formula, symmetry, system, theory, remark, M_tot per cell [μ_B], maximum atom-resolved spin moment [μ_B]
2H-MoTe2, P63/mmc, "Al substituting for Mo, 1 in 8", SCAN+rVV10, "doubtful: the moment doesn't fit the electron count, so bands are partly filled on this k-mesh", 2.745, 0.737